First-principles data

crystal & space group & case & observed & theory & remark & result \\
\hline
GeSi$_{4}$C & P3m1, #156 & biaxially strained by +2% in the (0001) plane & - & GGA-PBEsol & - & D(E) averaged from about 0.2 eV below to about 0.2 eV above E$_{F}$ 0.119 states/eV per atom; direction-averaged in-plane stress σ$_{ip}$ (positive for tension) 3.596 GPa \\
HgZn$_{3}$S$_{4}$ & Pm, #6 & under 3 GPa & - & GGA-PBEsol & without LO-TO splitting & highest optical phonon frequency at Γ 359 cm⁻¹ \\
CeB$_{3}$C$_{3}$ & R3m, #160 & - & - & r²SCAN & - & largest single-site spin moment (m$_{max}$) 0.706 μ_B \\
RbYF$_{4}$ & R$\bar{3}$m, #166 & - & - & GGA-PBE & doubtful: it includes the strain energy of another functional's geometry & formation energy -3.68 eV per atom \\
MgMnTe2 & Pmn21 & - & - & GGA-PBE & not the ground state & calculated density 4.166 g/cm3; average nearest-neighbour interatomic distance 2.764 Å; cell parameter a 4.572 Å; unit-cell parameter b 7.852 Å; c-axis lattice parameter 7.427 Å; average Mn-site bond length (4 nearest neighbors) 2.759 Å \\
ScBiO$_{3}$ & R32, #155 & - & - & SevenNet-l3i5 (machine-learned potential) & without LO-TO splitting & highest optical phonon frequency at Γ 536 cm⁻¹ \\
A15 Nb$_{3}$Al & - & - & - & GGA-PBEsol & - & average volume per atom 17.0 Å^3/atom \\
SiGe & Cm, #8 & - & - & r²SCAN & - & average volume per atom 21.3 Å^3/atom \\
AuAlCl2Br2 & Cm & - & - & PBE+D3(BJ) & doubtful & direction-averaged hole mass m$_{h}$ (harmonic mean) 0.584 m₀ \\
Zn4SnSiO8 & I-4 & - & - & rigid-ion Morse (force field) & - & stiffness matrix element C44 48.92 GPa; Poisson's ratio (Voigt–Reuss–Hill average) 0.375; isotropic aggregate V$_{P}$ 5.668 km s⁻¹; S-wave velocity of the polycrystalline material 2.537 km s⁻¹; θ$_{D}$ from the mean sound velocity 368.3 K \\
Co$_{2}$Pd$_{2}$Ni & R3m, #160 & - & - & GGA-PBEsol & - & magnetic moment 0.91 μ_B/atom \\
In$_{3}$Ga$_{2}$P$_{5}$ & R3m, #160 & -0.75% strain applied along the [11$\bar{2}$0] axis & - & GGA-PBEsol & - & cell parameter a 4.030 Å; c-axis lattice parameter 49.65 Å; calculated density 4.579 g/cm3; average nearest-neighbour interatomic distance 2.435 Å; shortest center-to-vertex distance in the P coordination polyhedron 2.349 Å; longest center-to-vertex distance in the P coordination polyhedron 2.545 Å \\
InGaPBi & Cm & - & - & SevenNet-l3i5 (machine-learned potential) & - & polycrystalline shear modulus in the Voigt-Reuss-Hill approximation 18.41 GPa; modulus of elasticity (Hill average) 48.76 GPa; Poisson's ratio (Voigt–Reuss–Hill average) 0.324; isotropic aggregate V$_{P}$ 3.443 km s⁻¹; S-wave velocity of the polycrystalline material 1.756 km s⁻¹; θ$_{D}$ from the mean sound velocity 189.6 K \\
BaSrF4 & P4/nmm & -0.5% biaxial strain in the (001) plane & - & RPBE & - & calculated VBM–CBM gap 7.18 eV \\
InGaZnO$_{4}$ & R3m, #160 & -1% strain applied along the [11$\bar{2}$0] axis & - & MACE-MPA-0 (machine-learned potential) & - & energy difference ΔE with respect to the unstrained lattice 0.545 meV per atom; axial stress under uniaxial loading (tensile positive) -1.431 GPa \\
RuMnAl$_{2}$ & P4/mmm, #123 & - & - & GGA-PBEsol & - & formation energy -0.44 eV per atom \\
BaSnTi$_{2}$O$_{6}$ & Pmm2, #25 & - & - & r²SCAN & doubtful: it includes the strain energy of another functional's geometry & formation energy -2.95 eV per atom \\
marcasite-type FeSe2 & Pnnm & - & - & revTPSS & - & calculated minimum direct energy gap 1.086 eV \\
Ge$_{2}$Sb$_{2}$Te$_{5}$ & Cm, #8 & +1.2% strain applied along the [001] axis & - & GGA-PBEsol & - & average volume per atom 30.2 Å^3/atom \\
SnRuSr$_2$O$_6$ & I4/m & - & - & r²SCAN & not the ground state; doubtful: it includes the strain energy of another functional's geometry & formation energy -2.26 eV per atom \\
GeSiO$_{4}$ & I4$_{1}$md, #109 & in the unit cell of SnSiO$_{4}$ & - & GGA-PBE & - & m$_{e}$* 0.19 m₀ \\
Cs$_{2}$GeCl$_{6}$ & Fm$\bar{3}$m, #225 & -2.25% biaxial strain parallel to (001), zero out-of-plane strain & - & GGA-PBE & - & calculated minimum direct energy gap 2.096 eV \\
Al$_{2}$SeS & P$\bar{6}$m2, #187 & biaxially strained by -1.5% in the (0001) plane & - & PET-OMAD-S+D3(BJ) (machine-learned potential) & - & energy difference ΔE with respect to the unstrained lattice 3.716 meV per atom; direction-averaged in-plane stress σ$_{ip}$ (positive for tension) -1.882 GPa \\
B2 CoFe & Pm-3m & - & CoFe (phase not stated): band gap = 0 eV (metallic, no gap) & TPSS & - & calculated VBM–CBM gap 0.00 eV \\